## S5 Si1 Ti2 [P-1, no. 2]
r²SCAN+rVV10 results
remark: the magnetic order is undecided
magnetic moment per atom: 0.12 μ_B/atom

## CaPrCdSbO6 [Pc]
r2SCAN results
remark: 4f moments left out
magnetic moment per atom: 0.00 μ_B/atom